PBEsol predicts that a C dopant on a N site (CN) in Hf<sub>3</sub>N<sub>2</sub>O<sub>3</sub> [Cmcm, no. 63] (12.5% C) has a unit-cell parameter a of 4.045 Å, a b lattice parameter of 10.47 Å, a c-axis lattice parameter of 10.50 Å, an average bond length at the dopant site (4 nearest neighbors) of 2.176 Å and a ΔV<sub>atom</sub>/V<sub>atom</sub> of 0.549 %.
PBE+rVV10L gives the (1 0 0) face of NbO<sub>5</sub>Ta [Pmn2<sub>1</sub>, no. 31] (3.9 Å film) a conduction band minimum below the vacuum level of 4.05 eV.